When a Zn atom (bonded to 4 O at 1.90 to 2.06 Å) in amorphous In-Zn oxide (In:Zn = 1:1) (defect-free, quenched sample 5) is calculated with LAK on r2SCAN geometries (remark: such values missed their lab check; a learned potential made the glass), the zinc-67 quadrupolar coupling C_Q is -23.6 MHz.
We ran LAK on r2SCAN geometries on a Zn atom (bonded to 4 O at 1.90 to 2.05 Å) in amorphous mixed oxide of indium, gallium and zinc in the atomic proportions 1:3:6 (defect-free, quenched sample 5) (remark: such values missed their lab check; a learned potential made the glass; the sign means little, as η is near 1) and found that its zinc-67 quadrupolar coupling C_Q is 18.0 MHz.
We ran r2SCAN on a Zn atom (neighbours O at 1.89, 2.00 and 2.00 Å; H at 1.66 Å; nearest metal Zn at 2.79 Å; 1.66 Å from the defect) at two interstitial H from a split H2 (charge 0; as one H on metal and a hydroxyl; the metals nearest to either H are Zn at 1.7 Å, Zn at 1.7 Å, Zn at 2.3 Å, Ga at 2.4 Å and Ga at 2.6 Å) in low-density amorphous structure of InGaZnO4 at 5.53 grams per cubic centimetre (remark: such values missed their lab check; a learned potential made the glass) and found that its zinc-67 quadrupolar coupling C_Q is -13.0 MHz and its quadrupolar asymmetry parameter η_Q is 0.39.
We ran LAK on r2SCAN geometries on a Zn atom (bonded to 4 O; 3.77 Å from the defect) at interstitial H (charge -1; as H on metal; nearest metals In at 2.0 Å, In at 2.0 Å, Zn at 2.6 Å, Zn at 3.0 Å and Ga at 3.2 Å) in amorphous mixed oxide of indium, gallium and zinc in the atomic proportions 5:1:3 (remark: such values missed their lab check; a learned potential made the glass; usually not the lowest form at this charge) and found that its zinc-67 quadrupolar coupling C_Q is -14.9 MHz.
When a Zn atom (bonded to 4 O; 2.42 Å from the defect) at interstitial H (charge -1; as a hydroxyl; nearest metals Zn at 2.4 Å, Ga at 2.4 Å, Zn at 2.5 Å, Zn at 2.7 Å and Zn at 2.7 Å) in amorphous GaZnO_x (Ga/Zn = 1/5) is calculated with r2SCAN (remark: such values missed their lab check; a learned potential made the glass; metals trap two of the electrons, and in HSE06 such forms are almost never as stable as charge +1; includes a lasting rearrangement of the glass), the zinc-67 quadrupolar coupling C_Q is 11.7 MHz and the quadrupolar asymmetry parameter η_Q is 0.64.
We ran r2SCAN on a Zn atom (bonded to 4 O; 2.85 Å from the defect) at an O vacancy holding one H (charge +1; as H on metal; the missing O was bonded to 1 In and 3 Zn; nearest metals Zn at 1.8 Å, In at 2.1 Å, Zn at 2.5 Å, Zn at 2.6 Å and Zn at 2.9 Å) in amorphous In-Zn oxide (In:Zn = 1:3) (remark: such values missed their lab check; a learned potential made the glass) and found that its zinc-67 quadrupolar coupling C_Q is 30.5 MHz and its quadrupolar asymmetry parameter η_Q is 0.10.
We ran HSE06 on r2SCAN geometries on a Zn atom (bonded to 4 O; 3.29 Å from the defect) at interstitial H (charge -1; as a hydroxyl; nearest metals Zn at 2.5 Å, Zn at 2.5 Å, Zn at 2.7 Å, Ga at 2.8 Å and In at 3.1 Å) in amorphous mixed oxide of indium, gallium and zinc in the atomic proportions 1:1:2 (remark: such values missed their lab check; a learned potential made the glass; it may ionize in a larger cell; metals trap two of the electrons, and in HSE06 such forms are almost never as stable as charge +1; includes a lasting rearrangement of the glass; the sign means little, as η is near 1) and found that its zinc-67 quadrupolar coupling C_Q is -14.3 MHz.
When a Zn atom (bonded to 4 O; 3.01 Å from the defect) at interstitial H (charge +1; as a hydroxyl; nearest metals Zn at 2.3 Å, Zn at 2.4 Å, Zn at 2.6 Å, Zn at 2.7 Å and Zn at 2.8 Å) in amorphous In-Zn oxide (In:Zn = 1:5) is calculated with HSE06 on r2SCAN geometries (remark: such values missed their lab check; a learned potential made the glass; includes a lasting rearrangement of the glass), the zinc-67 quadrupolar coupling C_Q is 35.7 MHz.